Simulation summary

According to AM05, C8 Nb1 Si4 Ta3 [P3m1] (remark: doubtful: it includes the strain energy of another functional's geometry) has a ΔH_f of 0.0 eV/atom. At the DFT (PBEsol) level, Ag1 Cl4 Li3 [R-3m] shows a ΔH_f of -1.5 eV/atom.